- BaSrTiSnO6 (I-4): MACE-MPA-0+D3(BJ) (machine-learned potential) ΔH_f -2.91 eV/atom
- Bi1 K2 Nb1 O6 (#225), on the lattice of K2TaNbO6: HSE06@PBE theoretical band-gap energy 2.62 eV